Calculated properties

| compound | system | theory | remark | E_vac at the face with positive polarisation charge referenced to E_vac at the face with negative polarisation charge [eV] |
|---|---|---|---|---|
| unsupported 8-cation-layer (011) slab cleaved from ferroelectric o-HfO2 (Pca21) | polar axis [001], adsorbed species: OH⁻ (positive face) and H⁺ (negative face), 2 each per 37 Å² | HSE06 on r2SCAN+rVV10 geometries | not checked against measurements; it may have no barrier to the lower form; sensitive to the arrangement of H; only metastable | 0.75 |
| unsupported 8-cation-layer (101) slab cleaved from ferroelectric o-ZrO2 (Pca21) | [001] polar axis, 1 N per 37 Å² cell replacing O on the positive side, each paired with one H⁺ added to the negative side | PBEsol on r2SCAN+rVV10 geometries | not checked against measurements; sensitive to the arrangement of H | 0.38 |
| unsupported 8-cation-layer (011) slab cleaved from ferroelectric o-Hf0.5Zr0.5O2 (Pca21) | P_s along c, interleaved Hf and Zr atomic layers, H⁺(ads) on the negative surface and OH⁻(ads) on the positive, 2 each per 37 Å² cell | r2SCAN+rVV10 | not checked against measurements; sensitive to the arrangement of H | 0.85 |